First-principles data

crystal, symmetry, system, method, calculated band gap [eV]
Ba2LaNbO6, C2/m, "uniaxial strain ∥ [001]: +3%, transverse dimensions constant", HSE06@PBE, 4.91